Compound & Symmetry & Theory & Remark & Result & measured \\
\hline
ordered Hf2.5Zr0.5Ru2 & P4/mmm & r2SCAN & - & ε_2^inter(3 eV) 16; ε_2^inter(5 eV) 13 & - \\
Y2Rh4ZnGe3 & P-4m2 & r2SCAN & - & unscreened Drude ħω_p 3.97 eV; smallest principal value of unscreened ħω_p 3.10 eV; energy of the lowest plasmon mode 15.24 eV; plasmonic quality factor −ε_1/ε_2 at 633 nm 0.11; solar-weighted absorptance of an optically thick sample 41 %; VLT (10 nm film) 28 % & - \\
MgV2O4 & P1 & r2SCAN+U & - & energy above the convex hull 56 meV/atom; calculated density 4.24 g/cm3 & MgV2O4 (spinel, Fd-3m): density = 4.246 g/cm³ (X-ray density) \\
Cs2Sn2Se3 & P-1 & r2SCAN+rVV10 & - & number of 5p electrons per cesium atom in filled states 6.0; cesium 5p band centre (filled states only, valence band top at zero) -8.72 eV; number of 5s electrons per tin atom in filled states 1.7; tin 5s band centre (filled states only, valence band top at zero) -5.84 eV; number of 5p electrons per tin atom in filled states 2.0; number of 4p electrons per selenium atom in filled states 4.8 & - \\
AcAgCr2O8 & P-3m1 & r2SCAN & - & electron density-of-states effective mass 9.6 m_e; effective density of states at the conduction band edge at 300 K 7.5e+20 cm⁻³; CB1–CB2 separation 0.09 eV; m_h 5.7 m_e; valence band DOS mass 13 m_e; hole effective density of states (Nv) at 300 K 1.2e+21 cm⁻³ & - \\
Ba5P2O2 & Fmmm & HSE06 & - & calculated bandgap 1.42 eV & - \\
LaAu11Al & C2/m & r2SCAN & - & ε_2^inter(0.5 eV) 105; ε_2^inter(0.75 eV) 64; ε_2^inter(1 eV) 47; ε_2^inter(1.25 eV) 39; ε_2^inter(1.5 eV) 25; ε_2^inter(2 eV) 16 & - \\
ScAu3Al7 & R-3c & r2SCAN & - & optical dielectric constant (real part, 633 nm) 5.2; imaginary part of the dielectric constant at a wavelength of 633 nm 28 & - \\
La4SbP2Se & P2/m & r2SCAN+rVV10 & metallic, and in good metals electrons carry most of the heat & ratio of bulk to shear moduli (K/G) 1.71; P-wave velocity V_P 4.71 km/s; sound velocity v_T (shear mode) 2.70 km/s; mean acoustic wave velocity 3.00 km/s; characteristic Debye temperature Θ 289 K; minimum lattice thermal conductivity 0.59 W/m·K & - \\
Tl3PbPu2Te6 & C2/m & r2SCAN+rVV10 & - & net magnetization 0.00 μB per atom & - \\
Rb3LaAc2S6 & C2/m & r2SCAN+rVV10 & - & V_zz(La) 6.19 ×10²¹ V/m²; electric field gradient asymmetry η at the lanthanum nucleus 0.12; absolute value of eQV_zz/h at the lanthanum nucleus 30.8 MHz; highest La NQR frequency 6.60 MHz; V_zz(Ac) 15.2 ×10²¹ V/m²; electric field gradient asymmetry η at the actinium nucleus 0.13 & - \\
In(NO3)3 & Cc & r2SCAN & - & energy spacing of the two uppermost valence bands 0.07 eV & - \\